ScTi$_5$Ru$_2$Al$_4$ in I4mm; vdW-DF-cx (remark: doubtful: it includes the strain energy of another functional's geometry); excess enthalpy over a mechanical mixture of P4/mmm Sc$_3$RuAl$_2$ and P4/mmm Ti$_3$RuAl$_2$: 15.47 meV/atom